DFT results

AuAl2 (Fm-3m), random vacancies on the Al sublattice, 5.8 per 100 lattice sites, or 9% of the Al sites / DFT-PBEsol / typical Au–Au nearest-neighbor distance 4.17 Å / typical interatomic distance from gold to the closest aluminum atom 2.57 Å / typical Al–Al nearest-neighbor distance 2.95 Å